- ScCo$_{3}$Al$_{2}$ (P4/mmm): SevenNet-0 (machine-learned potential) lowest zone-center optical phonon frequency (negative if imaginary) 116.6 cm-1
- Nb$_{5}$Mo$_{3}$ (Cmmm): DFT-PBEsol lowest zone-center optical phonon frequency (negative if imaginary) 117.8 cm-1, λ$_{ep}$ 0.397, electronic MFP λ$_{e}$ (T = 300 K) 9.810 nm